formula & system & functional & remark & isotropic ¹¹B hyperfine coupling a [MHz] & axial ¹¹B hyperfine coupling b (A∥ = a + 2b) [MHz] & quadrupole coupling eQVzz/h of ¹¹B [MHz] & net spin on the atom (in its Voronoi cell) [electrons] \\
\hline
zinc-blende boron nitride & C-H pair ($\mathrm{C_{B}}$–$\mathrm{H_{i}}$), charge -1, spin 1/2, about Cs symmetry, nucleus: B with 4 N at 1.48 to 1.58 Å, 2.8 Å from the atom with the most spin, mean of 2 alike & DD-PBE0 on HSE06 geometries & this charge is never the stable one & -8.59 & 1.45 & -0.90 & 0.008 \\